alpha-Al2O3 / DFT-PBE / formation energy -2.98 eV/atom [observed: formation enthalpy = -1675.7 kJ/mol (corundum, single crystal, 298.15 K, combustion calorimetry)]
NbP (space group I41md), -2% uniaxial strain along [001] / DFT (LDA) / energy relative to the unstrained cell 4.542 meV/atom / uniaxial stress, positive in tension -4.553 GPa